{"formula": "ScInO3 (scandium indium oxide)", "sg": "R-3, No. 148", "case": "(0001) slab, 9.7 Å thick layer", "xc": "LDA", "electron affinity [eV]": 4.0}
{"formula": "PtS2", "sg": "P-3m1", "case": "sheet, 1 layer", "xc": "PBE", "electron affinity [eV]": 4.5}